formula	case	method	remark	energy of the activated complex relative to the reactant in the gas phase [eV]
elementary step Co(CO)3(NO)* → Co(CO)3* + NO* over the Si termination of CoSi2(111) in the presence of preadsorbed hydrogen (8.1 atoms/nm²)	1.12 nm² cell	RPBE//rev-vdW-DF2	counts from the reactant's rearranged layer; the top may be too high, as its layer is in a higher form than the reactant's; any barrier to entering the layer is left out; DFT didn't follow the whole path	1.43
*MoCl5 → *MoCl4 + *Cl on Mo(321) predosed with silicon to 5.4 atoms nm⁻²	1.11 nm² cell	r2SCAN+rVV10//rev-vdW-DF2	the same calculation in rev-vdW-DF2 missed its lab check on clean surfaces' barriers	-4.48